DFT results

DFT (LDA) gives NiSi2 (Immm) (under +2% of biaxial strain in the (110) plane) an electronic density of states near the Fermi level (within about 0.4 eV) of 0.299 states/eV per atom.
revTPSS predicts that the neutral Nb vacancy in AlN2Nb (R-3m, No. 166) (28-atom supercell) has an electronic density of states near the Fermi level (within about 0.4 eV) of 0.245 states/eV per atom.
AM05 predicts that Ge4Mo2NbSi4W (P1, No. 1) has an electronic density of states near the Fermi level (within about 0.4 eV) of 0.260 states/eV per atom and a ΔE_mix vs. Cm WMoGe2Si2 and Cm NbMoGe2Si2 of -0.347 meV atom⁻¹.
DFT-PBEsol predicts that a Br substitutional on S in CrCs2S2 (Ibam, No. 72) (Br doping level: 12.5%) has an electronic density of states near the Fermi level (within about 0.4 eV) of 0.367 states/eV per atom, a spin polarization near the Fermi level of 94.47 %, a net spin magnetic moment per cell of 17 μ_B and a largest local magnetic moment (spin contribution) of 3.293 μ_B.
DFT-PBE gives Mo7W (Im-3m, No. 229) an electronic density of states near the Fermi level (within about 0.4 eV) of 0.642 states/eV per atom.
WC gives a Rb substitutional on K (19-fold site) in Ag8K2Se3Te3 (Pmm2, No. 25) (sublattice concentration 1/4) an electronic density of states near the Fermi level (within about 0.4 eV) of 0.348 states/eV per atom.
r2SCAN+rVV10 predicts that neutral Mo on the W site in MoSi4W (Cmmm, No. 65) (36-atom supercell) has an electronic density of states near the Fermi level (within about 0.4 eV) of 0.094 states/eV per atom.
DFT-PBEsol gives a neutral P vacancy in Hf2Nb2C2PN (I4/mmm) (32-atom cell) an electronic density of states near the Fermi level (within about 0.4 eV) of 0.382 states/eV per atom.
DFT-PBEsol gives alpha-Ti an electronic density of states near the Fermi level (within about 0.4 eV) of 1.311 states/eV per atom.
DFT-PBEsol predicts that a Sr substitutional on Y in Mg2Y Laves phase (Sr doping level: 25%) has an electronic density of states near the Fermi level (within about 0.4 eV) of 1.000 states/eV per atom.
DFT-PBEsol gives a neutral Pt vacancy (site 1 of 3) in IrPt3Al6 (P3m1) (30-atom cell) an electronic density of states near the Fermi level (within about 0.4 eV) of 0.268 states/eV per atom.
PBEsol+SOC gives a vanadium substitutional on W (next to 2 Re and 6 W) in ReW6 (C2/m, No. 12) (V doping level: 16.7%) an electronic density of states near the Fermi level (within about 0.4 eV) of 0.563 states/eV per atom.
DFT (LDA) gives TaV4Cr (F-43m) an electronic density of states near the Fermi level (within about 0.4 eV) of 0.772 states/eV per atom.
DFT (LDA) predicts that Hf6C5 (C2/m) has an electronic density of states near the Fermi level (within about 0.4 eV) of 0.240 states/eV per atom.
DFT-PBE predicts that Co7Fe9 (Pm-3m, No. 221) has an electronic density of states near the Fermi level (within about 0.4 eV) of 0.599 states/eV per atom, a spin polarization near the Fermi level of -42.78 % and a largest local magnetic moment (spin contribution) of 2.795 μ_B.
DFT-PBEsol predicts that a neutral C vacancy in TaNbCN (Pmm2) (32-atom cell) has an electronic density of states near the Fermi level (within about 0.4 eV) of 0.458 states/eV per atom.